{"formula": "trigonal ordered WSe0.25Te1.75", "sg": "P3m1, #156", "xc": "DFT (PBEsol)", "remark": "doubtful", "directionally averaged hole effective mass (harmonic mean) [m_e]": 1.268}
{"formula": "Cd3MnTe4", "sg": "Pmm2", "case": "+4.5% biaxial strain in the (001) plane", "xc": "r2SCAN+rVV10", "directionally averaged hole effective mass (harmonic mean) [m_e]": 0.290, "maximum site-projected spin moment [μB]": 4.427}
{"formula": "BiSb3S3Te3", "case": "sheet", "xc": "DFT (PBE)", "remark": "doubtful", "directionally averaged hole effective mass (harmonic mean) [m_e]": 0.597}
{"formula": "monoclinic CdMnTe2", "sg": "Cm, #8", "xc": "DFT (PBEsol)", "remark": "doubtful", "directionally averaged hole effective mass (harmonic mean) [m_e]": 0.378}
{"formula": "rhombohedral InGaO3", "sg": "R3c, #161", "case": "biaxially strained by +3% in the (11-20) plane, cell otherwise fixed", "xc": "PW91", "remark": "doubtful", "directionally averaged hole effective mass (harmonic mean) [m_e]": 1.601}
{"formula": "ZrPtS4", "sg": "P2/m", "case": "-1.5% uniaxial strain along [010]", "xc": "vdW-DF-C09", "directionally averaged hole effective mass (harmonic mean) [m_e]": 0.522}
{"formula": "Sn3SiC4", "sg": "P-43m", "case": "+0.8% biaxial strain in the (001) plane", "xc": "LAK", "directionally averaged hole effective mass (harmonic mean) [m_e]": 0.477, "E_strain [meV/atom]": 1.576, "direction-averaged in-plane stress σip (positive for tension) [GPa]": 2.137}
{"formula": "orthorhombic TiSiO4", "sg": "Pmn21, #31", "case": "in the unit cell of SnSiO4", "xc": "DFT (r2SCAN)", "directionally averaged hole effective mass (harmonic mean) [m_e]": 1.638}
{"formula": "hexagonal KScSiO4", "sg": "P63, #173", "xc": "WC", "directionally averaged hole effective mass (harmonic mean) [m_e]": 2.671}
{"formula": "monoclinic Zn2Hg2Se3Te", "sg": "Pm, #6", "case": "external pressure of 8 GPa", "xc": "DFT (PBEsol)", "directionally averaged hole effective mass (harmonic mean) [m_e]": 0.173}
{"formula": "monoclinic ordered Ge2.5Sn0.5N4", "sg": "Pm, #6", "xc": "revPBE", "remark": "doubtful", "directionally averaged hole effective mass (harmonic mean) [m_e]": 6.362}
{"formula": "orthorhombic AsBiO4", "sg": "Cmcm, #63", "xc": "DFT (PBE)", "directionally averaged hole effective mass (harmonic mean) [m_e]": 0.615, "G_VRH [GPa]": 26.51, "E_VRH [GPa]": 67.62, "VRH Poisson's ratio": 0.276, "longitudinal sound velocity vl (polycrystalline) [km s⁻¹]": 3.804}
{"formula": "trigonal ordered MgS0.75Te0.25", "sg": "P3m1, #156", "xc": "DFT (PBEsol)", "directionally averaged hole effective mass (harmonic mean) [m_e]": 0.445, "G_VRH [GPa]": 15.48, "E_VRH [GPa]": 42.13, "elastic constant C11 [GPa]": 74.62, "elastic constant C12 [GPa]": 42.54}
{"formula": "Sn4GeSiO8", "sg": "P3m1", "xc": "DFT (LDA)", "directionally averaged hole effective mass (harmonic mean) [m_e]": 0.920}
{"formula": "monoclinic HfSiO4", "sg": "P2, #3", "xc": "AM05", "directionally averaged hole effective mass (harmonic mean) [m_e]": 2.232}
{"formula": "La3Al3N2O6", "sg": "Cm", "case": "-1.5% uniaxial strain along [010]", "xc": "DFT (PBEsol)", "directionally averaged hole effective mass (harmonic mean) [m_e]": 3.701, "E_strain [meV/atom]": 1.865, "applied uniaxial stress (σ > 0 for tension) [GPa]": -2.571}
{"formula": "orthorhombic CdGeO2", "sg": "Pnma, #62", "xc": "rev-vdW-DF2", "directionally averaged hole effective mass (harmonic mean) [m_e]": 1.158}
{"formula": "CdZnSn2O6", "sg": "R3", "case": "+1.2% shear strain between [0001] and [11-20]", "xc": "DFT (PBE)", "remark": "doubtful", "directionally averaged hole effective mass (harmonic mean) [m_e]": 2.546}
{"formula": "monoclinic GaAlO3", "sg": "Cm, #8", "case": "-0.8% (001) biaxial strain", "xc": "vdW-DF-C09", "directionally averaged hole effective mass (harmonic mean) [m_e]": 3.663}
{"formula": "tetragonal SrPbAl4Te8", "sg": "P422, #89", "xc": "DFT (PBE)", "remark": "doubtful", "directionally averaged hole effective mass (harmonic mean) [m_e]": 0.621}
{"formula": "cubic ordered Ga0.25Al0.75N", "sg": "P-43m, #215", "xc": "rVV10", "remark": "doubtful", "directionally averaged hole effective mass (harmonic mean) [m_e]": 0.625}
{"formula": "high quartz (SiO2)", "xc": "DFT (PBE)", "remark": "doubtful", "directionally averaged hole effective mass (harmonic mean) [m_e]": 2.847}
{"formula": "Al4N3P", "sg": "P-6m2", "xc": "revPBE+D3(BJ)", "directionally averaged hole effective mass (harmonic mean) [m_e]": 0.127}
{"formula": "monoclinic ordered Ge0.25Si0.75O2", "sg": "C2, #5", "case": "[010] axis strained uniaxially by -1.5%", "xc": "optB88-vdW", "directionally averaged hole effective mass (harmonic mean) [m_e]": 2.388, "E_strain [meV/atom]": 0.438, "applied uniaxial stress (σ > 0 for tension) [GPa]": -0.555}